Computed values

Crystal  Symmetry  System  Functional  Result
CsSc3Au2Te6  C2/m  [010] axis strained uniaxially by -0.75%  DFT-LDA  longest Sc bond length in the first coordination shell 2.932 Å; ⟨ε_⊥⟩ 0.170 %
Sc3InN4  C2/m  biaxial ε_∥ = -0.5%, (001) plane  DFT (PBEsol)  longest Sc bond length in the first coordination shell 2.283 Å; relative change in the (001) interplanar spacing 0.272 %
Sc2In2AlGaN6  Pm  biaxial ε_∥ = -1%, (010) plane  DFT (PBE)  longest Sc bond length in the first coordination shell 2.335 Å; relative change in the (010) interplanar spacing 0.548 %
ScAlNb2O8  C222  -  r2SCAN meta-GGA  longest Sc bond length in the first coordination shell 2.107 Å
ScInN2  C2/m  biaxial ε_∥ = -2.25%, (001) plane  DFT (PBEsol)  longest Sc bond length in the first coordination shell 2.308 Å; relative change in the (001) interplanar spacing 1.887 %
Sc7InN8  C2/m  [010] axis strained uniaxially by +0.75%  DFT (PBE)  longest Sc bond length in the first coordination shell 2.288 Å; ⟨ε_⊥⟩ -0.177 %
Sc2InAl2N5  C2/m  biaxial ε_∥ = -0.5%, (010) plane  DFT (PBEsol)  longest Sc bond length in the first coordination shell 2.337 Å; relative change in the (010) interplanar spacing 0.240 %
Y3Sc4InN8  Pm  at 6 GPa  DFT (PBE)  longest Sc bond length in the first coordination shell 2.402 Å; dilatation ΔV/V -3.208 %
Sc2GeSi  Amm2  biaxial ε_∥ = -0.5%, (001) plane  DFT (PBEsol)  longest Sc bond length in the first coordination shell 2.981 Å; relative change in the (001) interplanar spacing 0.152 %
Sc7AlN8  C2/m  [100] axis strained uniaxially by -2.4%  DFT (PBEsol)  longest Sc bond length in the first coordination shell 2.264 Å; ⟨ε_⊥⟩ 0.560 %
YScSb4  Amm2  -3.6% biaxial strain in the (100) plane  DFT (PBE)  longest Sc bond length in the first coordination shell 3.242 Å
Sc2BiFeO6  Cm  biaxial ε_∥ = -2%, (001) plane  DFT (PBEsol)  longest Sc bond length in the first coordination shell 2.091 Å; relative change in the (001) interplanar spacing 1.250 %